compound; case; theory; remark; quadrupole coupling C_Q of ¹⁷O [MHz]
amorphous InGaZnO4; O atom (bonded to 2 In and 2 Ga at 1.92 to 2.16 Å), defect-free, quenched sample 5; LAK on r2SCAN geometries; "such values missed their lab check; a learned potential made the glass"; 2.41